MS2 gives Cd incorporated on the Al sublattice in Al2 Si2 Sr1 in P-3m1 (1 out of 12) a density of states within about 0.4 eV of the Fermi energy of 0.144 states/eV per atom.
DFT (PBEsol) gives N incorporated on the C sublattice (site 5 of 8) in C8 Mo1 Si7 in R3m (12.5% N-doped) a density of states within about 0.4 eV of the Fermi energy of 0.218 states/eV per atom.
DFT (PBE) predicts that Bi incorporated on the Si sublattice (next to 4 Ge, 1 Mo, 1 Si and 4 W) in Ge2 Mo1 Si4 W2 in Imm2 (1 out of 12) has a density of states within about 0.4 eV of the Fermi energy of 0.218 states/eV per atom.
DFT-LDA gives a neutral O vacancy (site 2 of 3) in F5 Fe4 O3 in Amm2 (24 atoms/cell) a density of states within about 0.4 eV of the Fermi energy of 0.588 states/eV per atom, a spin polarization near the Fermi level of -2.18 %, a total spin magnetic moment of the cell of 0.719 Bohr magnetons and a largest local magnetic moment (spin contribution) of 3.648 Bohr magnetons.
DFT-LDA gives 1T-TaS2 in P-3m1 a density of states within about 0.4 eV of the Fermi energy of 0.447 states/eV per atom.
DFT (PBEsol) predicts that Co2 Fe1 Pd3 in Cm (remark: doubtful) has a density of states within about 0.4 eV of the Fermi energy of 0.973 states/eV per atom and a spin polarization near the Fermi level of -66.75 %.
DFT (PBEsol) gives a neutral Na vacancy in Li1 Na1 Pt4 in F-43m (24 atoms/cell) (remark: doubtful) a density of states within about 0.4 eV of the Fermi energy of 0.476 states/eV per atom.
GFN1-xTB (tight binding) gives C incorporated on the Ge sublattice in Ge1 Si7 in R3 (1 out of 4) a density of states within about 0.4 eV of the Fermi energy of 0.228 states/eV per atom.
vdW-DF-C09 predicts that a neutral Mo-on-Ta antisite (site 2 of 2) in TaMoN2 in P3m1 (32-atom cell) has a density of states within about 0.4 eV of the Fermi energy of 0.319 states/eV per atom.
DFT-LDA predicts that Zn incorporated on the Al sublattice in Al2 Li3 in R-3m (7.14% Zn-doped) has a density of states within about 0.4 eV of the Fermi energy of 0.204 states/eV per atom.
r2SCAN meta-GGA predicts that Pd4 Si1 Zr1 in P-6 has a density of states within about 0.4 eV of the Fermi energy of 0.382 states/eV per atom.
optB88-vdW gives As incorporated on the S sublattice (next to 3 Ta) in Mo1 S4 Ta1 in P-6m2 (1 out of 16) a density of states within about 0.4 eV of the Fermi energy of 0.371 states/eV per atom.